diamond (C), point defect Pt_C
functional: r2SCAN
distance from the Pt atom to its nearest neighbour, C (charge +2): 1.84 Å
displacement of the Pt atom from the lattice site (charge +2): 0.02 Å
distance from the Pt atom to its nearest neighbour, C (charge +1): 1.84 Å
displacement of the Pt atom from the lattice site (charge +1): 0.08 Å
distance from the Pt atom to its nearest neighbour, C (charge 0): 1.83 Å
displacement of the Pt atom from the lattice site (charge 0): 0.21 Å

4H-SiC, point defect Pt_Si, Wyckoff 2b site, 4-fold coordinated by C, mean neighbour distance 1.89 Å
functional: r2SCAN
distance from the Pt atom to its nearest neighbour, C (charge +1): 2.03 Å
displacement of the Pt atom from the lattice site (charge +1): 0.04 Å
distance from the Pt atom to its nearest neighbour, C (charge 0): 2.04 Å
displacement of the Pt atom from the lattice site (charge 0): 0.02 Å
distance from the Pt atom to its nearest neighbour, C (charge -1): 2.09 Å
displacement of the Pt atom from the lattice site (charge -1): 0.01 Å